Computed values

- KMgP (Cmme), Ca-on-K substitution, under -4.5% of biaxial strain in the (110) plane (on the ordered crystal's own axes), 1 in 8: SevenNet-l3i5+D3(BJ) (machine-learned potential) ΔE$_{sub}$ -0.46 eV